A Ga atom (bonded to 4 O; 3.50 Å from the defect) at an O vacancy (charge +2; the missing O was bonded to 2 In, 1 Ga and 1 Zn; nearest metals In at 2.4 Å, In at 2.5 Å, Zn at 2.5 Å, Ga at 2.9 Å and Ga at 3.4 Å) in InGaZnO4 (amorphous, quench rate = 3 K/ps) was studied in LAK on r²SCAN geometries (remark: such values missed their lab check; a learned potential made the glass), where its ⁷¹Ga quadrupole coupling constant (C_Q) equals 16.8 MHz.